First-principles data

Within r²SCAN+rVV10, BiMoO₃ (bismuth molybdenum oxide) (#14) is found to have a formation energy of -1.69 eV/atom. Within r²SCAN, Cu₅ScO₄ (copper scandium oxide) (#164) is found to have a formation energy of -1.27 eV/atom. Within r²SCAN, Ga₅Ge₂Bi (#4) is found to have a formation energy of 0.10 eV/atom. Within r²SCAN+rVV10, ordered CdTe₀.₅Se₀.₅ (#26) is found to have a formation energy of -0.61 eV/atom. LiNbMoB₆ (lithium niobium molybdenum boride) (#187) was studied in r²SCAN, where its formation energy equals -0.52 eV/atom. Within r²SCAN, intermetallic Mn₂WGa (#225) is found to have a formation energy of 0.01 eV/atom. Within r²SCAN+rVV10, ZnGaSnSb₃ (zinc gallium tin antimonide) (#4) is found to have a formation energy of -0.11 eV/atom. Mo₂OBr₂Cl₄ (#2) was studied in r²SCAN+rVV10, where its formation energy equals -1.22 eV/atom. Within r²SCAN+U, Zn₂InMoO₅ (zinc indium molybdenum oxide) (#160) is found to have a formation energy of -1.74 eV/atom. Within r²SCAN, Rb₂CoO₃ (rubidium cobalt oxide) (#64) is found to have a formation energy of -1.47 eV/atom. InZr₃F₁₃ (indium zirconium fluoride) (#166) was studied in r²SCAN+rVV10, where its formation energy equals -3.78 eV/atom. LiInGe₂ (lithium indium germanide) (#194) was studied in r²SCAN, where its formation energy equals -0.08 eV/atom.